According to r²SCAN+rVV10, CoCp(CO)2 adsorbed on bare Ge(100), with buckled dimers (p(2×2)) (0.78 intact molecules per nm²) has a shortest bond from adsorbate Co to surface Ge of 2.60 Å, a largest-magnitude change in Co-C bond length on adsorption (signed) of 0.047 Å and a largest-magnitude change in C-C bond length on adsorption (signed) of 0.022 Å.